Calculated properties

formula & space group & case & functional & remark & result \\
\hline
rhombohedral Cd2Sc25N27 & R-3m & dopants far apart & DFT-PBEsol & - & DOS near EF (about ±0.4 eV) 0.217 states/eV per atom; energy change ΔE on forming the pair from isolated defects -0.019 eV \\
Ba4Ag3Ga & Pmm2 & neutral Ba vacancy (next to 5 Ag and 2 Ga), 32-atom cell & BLYP & - & DOS near EF (about ±0.4 eV) 0.778 states/eV per atom \\
monoclinic Ge3Sb2Se3Te3 & Cm & - & r²SCAN+rVV10 & - & DOS near EF (about ±0.4 eV) 0.223 states/eV per atom \\
1T-SiTe2 & - & - & optB88-vdW & doubtful & DOS near EF (about ±0.4 eV) 0.443 states/eV per atom \\
PdZnIn4 & P4/mmm & Tl substituting for In, 1 in 16 & DFT-r2SCAN & - & DOS near EF (about ±0.4 eV) 0.320 states/eV per atom \\
monoclinic Zr2Hf3C3N2 & Cm & - & r²SCAN+SOC & doubtful: the k-mesh, or the interpolation on it, may be too coarse & DOS near EF (about ±0.4 eV) 0.210 states/eV per atom \\
W3Ni2Al3 & P-62m & - & DFT-PBEsol & - & DOS near EF (about ±0.4 eV) 0.829 states/eV per atom \\
W2CoRuCu3Ni & C2/m & - & DFT-HSE06 & - & DOS near EF (about ±0.4 eV) 0.385 states/eV per atom; spin polarisation near the Fermi level -0.55 %; maximum spin magnetic moment on a single atom 2.266 μB \\